crystal  system  functional  result
[MoO$_{2}$(C$_{6}$H$_{6}$O$_{7}$)(OH)]⁻ in aqueous solution  octahedral, singlet, ligand bound by 1 alcohol O and 2 carboxyl O, protonated at carboxyl O ×2; ligand, in any protonation state: citrate  B3LYP-D4/C-PCM with 12 explicit outer waters  mean bond length from Mo to the ligand's alcohol O 1.966 Å; Mo–O(ligand carboxyl) bond distance (mean) 2.292 Å; mean Mo–O(oxido) bond length 1.714 Å; Mo–O(H) bond length (avg.) 1.921 Å; number of H-bonds donated to outer-shell waters 2; total number of HBs accepted from the outer solvating waters 7
MoO$_{3}$(C$_{2}$H$_{4}$O$_{2}$)(H$_{2}$O)²⁻ (aq)  octahedral, singlet, ligand bound by 2 alcohol O; ligand, in any protonation state: ethylene glycol  B3LYP-D4/C-PCM with 12 explicit outer waters  mean bond length from Mo to the ligand's alcohol O 2.117 Å; mean Mo–O(oxido) bond length 1.757 Å; average Mo–O$_{w}$ bond distance 2.562 Å; number of H-bonds donated to outer-shell waters 2; total number of HBs accepted from the outer solvating waters 8